Crystal	Symmetry	Functional	Formation energy from the elements [eV per atom]
beta-MgPd3	Pm-3m	r2SCAN meta-GGA	-0.5
beta-Y2Si2O7	C2/m	r2SCAN meta-GGA	-3.5
Ag2GeS2Se	Cmc2_1, orthorhombic	HSE06+D3	-0.3
Sc-Mg-Rh compound Sc11Mg9Rh4	Cmmm, orthorhombic	r2SCAN meta-GGA	-0.4